{"compound": "wet-etch step in which aqueous OH⁻ breaks the Si-N bond of the SiCN cluster model SiF3-NHCH3", "system": "3 additional explicit water molecules, 1 M etchant, associative mechanism", "method": "r2SCAN-D4/SMD//B3LYP-D4", "remark": "this method missed its lab check", "TS4 Gibbs energy ΔG referenced to the separate reactants at 25 °C (Si–N bond rupture) [kJ mol⁻¹]": -59.2, "Gibbs free energy of the product complex relative to the separated reactants at 25 °C [kJ mol⁻¹]": -110.8}
{"compound": "transition state in the aqueous cleavage of the Si-Ge bond of SiH(GeH3)2-GeH3 (a cluster model of SiGe) by HF with H3O⁺", "system": "3 further explicit waters, etchant at 1 mol/L, its parts already together, direct path with no adduct; at this point: Si-F forms, Si-Ge breaks and 3 H transfers", "method": "B3LYP-D4/C-PCM", "length of the Si–Ge bond to the leaving group [Å]": 3.262, "magnitude of the imaginary wavenumber [1/cm]": 41, "silicon–fluorine separation along the forming bond [Å]": 1.694, "entering group–reaction centre–leaving group angle [°]": 165}
{"compound": "O-vacancy defect in a-In-Ga-Zn-O of metal composition In:Ga:Zn = 10:1:1 (atomic)", "system": "no. of sampled sites that can trap electrons: 23, Fermi level position: CBM", "method": "HSE06 (relaxed in HSE06)", "remark": "a learned potential made the glass; not checked against measurements", "percentage of sites with q = +2 as the lowest-energy charge state [%]": 87, "percentage of sites with q = 0 as the lowest-energy charge state [%]": 13}
{"compound": "reaction of NbO(OH)2–ONbO(OH)2 (model compound for Nb2O5) with HF and the H3O⁺ ion that cleaves the Nb–O linkage in water", "system": "extra explicit H2O: 3, etchant: 1 mol/L, preassociated, pathway: metal binds incoming ligand first", "method": "ωB97M-V/SMD//B3LYP-D4", "remark": "this method missed its lab check; includes the metal's uptake of water; the metal may hold too few waters; forms with a further bridge, which can be much lower, were left out", "Gibbs energy of activation for TS1 measured from the separated reactants (Nb-F formation and H transfer, 25 °C) [kJ mol⁻¹]": -36.2, "Gibbs free energy of the intermediate (bond intact, new non-water ligand on the metal) relative to the separated reactants at 25 °C [kJ mol⁻¹]": -94.7, "Gibbs free energy of TS2 (Nb–O bond cleavage) relative to the separated reactants at 25 °C [kJ mol⁻¹]": -55.9, "Gibbs free energy of the product complex relative to the separated reactants at 25 °C [kJ mol⁻¹]": -81.4}
{"compound": "bare InP(110)", "system": "Si atom (in H2ISi; bonded to 2 H and I, and to P of the surface) of reacted SiH2I2 (split into H2ISi (on In and P) and I (on In)), coverage 0.68 per nm²", "method": "HSE06 ΔSCF on r2SCAN+rVV10 geometries", "remark": "not checked against measurements; other products may be lower", "ΔBE(Si 2p3/2) vs. Si bonded to 2 H and 2 I in SiH2I2(g) [eV]": -1.78}
{"compound": "the gas-phase protolysis Al(CH3)(NH2)2 + NH3 → Al(NH2)3 + CH4", "method": "PBE0-D3(BJ)//ωB97X-D3(BJ)", "enthalpy of reaction at 298 K [kJ mol⁻¹]": -78.0}
{"compound": "decomposition of surface-bound CH2CCHC to surface-bound CHCCHC and hydrogen adatom on Ir(100)", "method": "optB88-vdW//rev-vdW-DF2", "remark": "not checked against measurements", "reaction energy at infinite separation of the adsorbed species [eV]": -0.53}
{"compound": "NbN (niobium nitride)", "space_group": "P-6m2, hexagonal", "system": "Pt atom occupying a Nb lattice site (PtNb), element-rich limits at μi = μi(pure element) or where a vacancy formation energy reaches zero, other compounds neglected", "method": "r2SCAN", "remark": "not checked against measurements", "heat of solution of bulk platinum at the Nb-rich limit [eV]": 4.78, "heat of solution of bulk platinum at the N-rich limit [eV]": 2.12}
{"compound": "CHC adsorbed on Sc/Si-terminated ScSi(010) (axes c < a < b)", "method": "optB88-vdW//rev-vdW-DF2", "remark": "the same calculation in rev-vdW-DF2 missed its lab check", "formation energy referenced to gas-phase CH4 and H2 [eV]": 2.87}
{"compound": "m-hafnium oxide", "system": "Ag interstitial (Ag(i)), charge +2, spin 1/2, about Ci symmetry, nucleus: Hf with 7 O at 2.03 to 2.25 Å and 1 Ag at 2.59 Å, 2.59 Å from the atom with the most spin, mean of 2 alike", "method": "r2SCAN on HSE06 geometries", "remark": "hardly checked against measurements for such a metal; the isotropic part lacks core polarization", "A_iso(¹⁷⁷Hf) [MHz]": -8.31, "¹⁷⁷Hf anisotropic hyperfine parameter b (A∥ = a + 2b) [MHz]": -0.49}
{"compound": "Zn_Zr in a-Zr41Si11N48", "system": "average over sites", "method": "r2SCAN", "remark": "a learned potential made the glass", "Bader partial charge of zinc [e]": 1.02, "Bader atomic volume of Zn [Å^3]": 11.4, "on-site magnetic moment of Zn [Bohr magnetons]": 0, "separation of the zinc atom from its closest neighbor [Å]": 2.01}
{"compound": "one Mo atom adsorbed on two Pd monolayers grown pseudomorphically on W(110)", "method": "r2SCAN+rVV10", "remark": "probably depends on the cell's size; the added element's arrangement is assumed", "nearest-neighbour distance to Pd at the saddle point for the most facile hop [Å]": 2.31, "elevation above the unadsorbed surface's outermost atom at the activated state of the easiest hop [Å]": 0.50, "q_Bader at the saddle point of the easiest hop [e]": 0.95, "abs(μ_spin) on the adatom (Hirshfeld, easiest-hop saddle) [Bohr magnetons]": 1.40}
{"compound": "ZrSi2 (zirconium disilicide)", "space_group": "Cmcm, orthorhombic", "system": "vacancy-assisted Ga migration, Si-site substitution with a V_Si partner, c < a < b setting", "method": "optB86b-vdW on r2SCAN geometries", "remark": "the same calculation in r2SCAN missed its lab check", "Ea for diffusion at constant cv [eV]": 1.19}
{"compound": "gaseous SiHFI2", "system": "name: fluorodiiodosilane", "method": "G0W0@ωB97X-D3(BJ)//ωB97X-D3(BJ)", "binding energy of the occupied level numbered 7 from the HOMO, degenerate sets counted once [eV]": 16.4, "binding energy of the occupied level numbered 8 from the HOMO, degenerate sets counted once [eV]": 16.6, "binding energy of the occupied level numbered 9 from the HOMO, degenerate sets counted once [eV]": 18.9}
{"compound": "diamond-cubic Ge", "space_group": "Fd-3m", "system": "N on Ge's site next to a vacancy of Ge, at the measured lattice, charge 0, spin 1/2, about Cs symmetry, nucleus: Ge with 4 Ge at 2.44 to 2.48 Å, 5.86 Å from the atom with the most spin, mean of 2 alike", "method": "PBEsol on HSE06 geometries", "remark": "probably depends on the cell's size; sensitive to the k-mesh", "Voronoi spin population of the atom [electrons]": 0.033}
{"compound": "planar-constrained hexagonal h-AlN with 16.7% of the cations replaced by Zn and 16.7% by Si", "system": "εxx = εyy = +1% referred to the wurtzite phase's (0001) plane, one SQS realization, Al32Zn8Si8N48", "method": "HSE06 on r2SCAN+rVV10 geometries", "remark": "not checked against measurements", "energy relative to the wurtzite film [meV per formula unit]": 446.6}
{"compound": "polar orthorhombic (Pca21) Hf0.5Zr0.5O2 with Ga on 12.5% of the cation sites and compensating vacancies on 3.12% of the O sites", "system": "(111) film at 0% biaxial strain, one quasi-random Hf14Zr14Ga4O62 cell, uniform polarization reversal with oxygen crossing the cation planes, through Pbcm", "method": "LDA", "remark": "the same calculation in r2SCAN+rVV10 missed its lab check; includes an atom's hop to another site; real films switch at far lower fields", "intrinsic switching field from the maximum slope of the energy path, forward [MV/cm]": 15.7, "intrinsic coercive field for backward switching, from the steepest slope of the energy path [MV/cm]": 13.1}
{"compound": "amorphous In-Ga oxide (In:Ga = 3:1)", "system": "O atom (neighbours In at 2.11 Å (which has 5 O), In at 2.14 Å (5 O), In at 2.25 Å (5 O), In at 2.55 Å (5 O); 2.35 Å from the defect) at an O vacancy (charge +2; the missing O was bonded to 3 In; nearest metals In at 2.2 Å, In at 2.3 Å, In at 2.4 Å, Ga at 3.6 Å and Ga at 3.8 Å)", "method": "HSE06 ΔSCF on r2SCAN geometries", "remark": "not checked against measurements; a learned potential made the glass; includes a lasting rearrangement of the glass; without the cell's charged background, about 0.2 eV higher per unit of positive charge", "O 1s core-level shift (CLS) from the mean O binding energy in the pristine film [eV]": 0.74}
{"compound": "the aqueous cleavage of the Zr-O bond of Zr(OH)3-OZr(OH)3 (a cluster model of ZrO2) by Cl⁻", "system": "3 further explicit waters, etchant at 1 mol/L, a path on which the metal first binds the new group", "method": "LC-ωPBE-D3(BJ)/SMD//B3LYP-D4", "remark": "this method missed its lab check; includes the metal's uptake of water; the metal may hold too few waters; forms with a further bridge, which can be much lower, were left out", "activation free energy from the separated reactants to the first transition state (Zr–Cl bond formation) at 25 °C [kJ mol⁻¹]": -45.1}
{"compound": "cubic gallium arsenide", "system": "Sn atom occupying an As lattice site (SnAs), charge 0, spin 1/2, about C1 symmetry, nucleus: Sn with 4 Ga at 2.54 to 2.65 Å, part of the defect and with the most spin", "method": "HSE06", "remark": "probably depends on the cell's size; sensitive to the k-mesh; rough, as it's sensitive to the k-mesh; the isotropic part lacks core polarization", "smallest-magnitude principal value of the ¹¹⁹Sn hyperfine tensor [MHz]": -294, "intermediate-magnitude principal value of the ¹¹⁹Sn hyperfine tensor [MHz]": 422, "A(¹¹⁹Sn) principal value (largest in magnitude) [MHz]": 427}
{"compound": "near-interface N_O in an a-Al2O3/a-InGaZnO4 stack", "system": "at a depth of 1.8 Å in amorphous InGaZnO4 from interface 2, with 2 In and 2 Zn nearest neighbors", "method": "HSE06", "remark": "one site in one model; a metastable level; this method missed its lab check; includes rebonding", "vertical transition level relative to the a-InGaZnO4 valence band maximum, q = 0 → +1 [eV]": 0.20, "Franck-Condon relaxation energy in charge state +1 after the vertical transition from 0 [eV]": 1.40, "ΔQ between the relaxed geometries of charge states +1 and 0 [amu^½ Å]": 11.9}
{"compound": "Si–C scission (cluster: Si(OH)3-CH3, model for: low-k SiCOH, etchant: aq. F⁻)", "system": "4 additional explicit water molecules, 1 M etchant, associative mechanism", "method": "ωB97M-V/SMD//B3LYP-D4", "remark": "this method missed its lab check", "electronic complexation energy (reactant complex minus separated reactants) [kJ mol⁻¹]": -62.0, "ΔE‡_el (separated reactants → TS1, Si-F bond formation) [kJ mol⁻¹]": -17.8, "Eel(adduct intermediate) − Eel(separated reactants) [kJ mol⁻¹]": -32.8, "electronic energy of TS2 (Si-C bond cleavage and H transfer) relative to the separated reactants [kJ mol⁻¹]": 99.9, "relative electronic energy of the product complex (separated reactants set to zero) [kJ mol⁻¹]": -126.9}
{"compound": "gas-phase dissociative electron attachment e⁻ + Nb(O)H(OiPr)2 → NbO(OiPr)2 + H⁻", "method": "ωB97M-V//ωB97X-D3(BJ)", "remark": "not checked against measurements", "Eth (thermochemical, 0 K) [eV]": 2.40}
{"compound": "clean h-La2O3(0001) surface", "system": "ordered monolayer of the phosphonic acid C12H27O3P (R-PO(OH)2 → RPO3H* + H*, R = dodecyl, H* on a surface anion), molecular coverage 3.74 nm⁻², 2 per periodic cell", "method": "r2SCAN+rVV10 on rev-vdW-DF2 geometries", "remark": "not checked against measurements; protons moved, so the layer isn't quite the equation's product; includes a rearrangement of the surface", "monolayer formation energy per molecule from the uncoated substrate and the vapor (negative values favorable) [eV]": -4.79}
{"compound": "wurtzite aluminum nitride", "space_group": "P6_3mc, hexagonal", "system": "Mg–Li complex (MgAl–LiAl), ground-state configuration in each charge state", "method": "DD-r2SCAN", "remark": "the pair may not be bound; not checked against measurements", "double acceptor level (-/2-) above Ev [eV]": 2.14, "rate of change with pressure of ET − EV for the (-1/-2) level [meV/GPa]": -2, "pressure dependence of the (-1/-2) level depth below EC, d(EC − ET)/dP [meV/GPa]": 46}
{"compound": "ordered Hf0.5Zr0.5O2", "space_group": "Pc, monoclinic", "system": "Fe atom occupying a Hf lattice site (FeHf), net spin moment: 4 μB for charge +2, 5 μB for charge +1, metastable defect configuration for charge +1", "method": "r2SCAN", "remark": "the same atoms are lower as another defect; a lower electronic state was found; from an extrapolated curve; such values missed their lab check", "ΔE_rel at q = +2, initial geometry q = +1 [eV]": 0.97, "Huang–Rhys factor S for relaxation in charge state +2 from the geometry of charge state +1": 25}
{"compound": "Hf–N bond cleavage in HfF3-NHHf(OH)3 (a cluster model of an oxidized hafnium nitride surface) by OH⁻ in aqueous solution", "system": "hydrolysis reaction, 3 additional explicit waters, etchant concentration 1 mol/L", "method": "B3LYP-D4/C-PCM", "remark": "this method missed its lab check; the metal has fewer neighbors than in many solids, so may react far more easily than its film; the metal may hold too few waters; ωB97M-V's barriers on metals are below measured ones; forms with a further bridge, which can be much lower, were left out", "ΔG at 25 °C from the lower to the upper of the two points defining the ωB97M-V barrier [kJ mol⁻¹]": 81.0}
{"compound": "zircon-type hafnium silicate", "system": "Fe interstitial (Fe(i))", "method": "G0W0 from r2SCAN + r2SCAN relaxation energies", "remark": "a lower state may be missing; less sure for a partly filled d or f shell; a charge may not be stable; the host's gap may be too narrow; not converged with the cell's size; not checked against measurements", "double acceptor level (-/2-) above Ev [eV]": 6.27}
{"compound": "non-crystalline Ga-Zn oxide of metal composition Ga:Zn = 1:5", "system": "O atom (bonded to 4 Zn at 1.93 to 2.12 Å), non-defective cell, melt-quench realization 5", "method": "r2SCAN", "remark": "such values missed their lab check; a learned potential made the glass", "oxygen-17 quadrupolar coupling C_Q [MHz]": 2.09, "quadrupole asymmetry parameter η": 0.76}
{"compound": "Si-terminated HfSi(210) (lattice constants b < c < a) with adsorbed CHOH", "method": "RPBE//rev-vdW-DF2", "remark": "the same calculation in rev-vdW-DF2 missed its lab check", "formation energy taking CH4(g), H2O(g) and H2(g) as reference states [eV]": 1.95}
{"compound": "Ga7AlAs8", "space_group": "F-43m", "system": "interstitial Ti, an ordered alloy", "method": "r2SCAN", "remark": "the spin is unsure; a lower state may be missing", "no. of unpaired electrons for defect charge +2": 2, "no. of unpaired electrons for defect charge +1": 3, "on-site magnetic moment of Ti in the +2 charge state, integrated over the PAW sphere [Bohr magnetons]": 1.41, "on-site magnetic moment of Ti in the +1 charge state, integrated over the PAW sphere [Bohr magnetons]": 1.77}
{"compound": "baddeleyite (zirconia)", "system": "Si–Si complex (SiZr–SiZr), ground-state configuration in each charge state", "method": "DD-r2SCAN", "remark": "the supercell may bias an open shell's anisotropy; not checked against measurements", "strain derivative of the defect formation energy, dE_f/dε, for biaxial tension in the (001) plane, q = +1, EF at the VBM [meV/%]": 356, "formation energy change per unit tensile strain under [100] uniaxial stress, q = +1, EF at the valence band maximum [meV/%]": 137}